Calculated properties

ZnMnS<sub>2</sub> (P-4m2, #115), keeping the MnZnSe<sub>2</sub> lattice by HSE06+BSE => refractive index at 589 nm with excitons 2.521
GaLu<sub>3</sub>C<sub>2</sub>F<sub>4</sub> (Cm, #8) by r2SCAN+D3(BJ) => electron effective mass 1.01 electron masses
BClBrI (P2<sub>1</sub>/m, #11), pressurized to 2 GPa by DFT (LDA) (remark: without LO-TO splitting) => highest zone-center phonon 887 cm⁻¹
SnGePb4 (P3m1) by PET-OMAD-S (machine-learned potential) => formation energy 0.23 eV per atom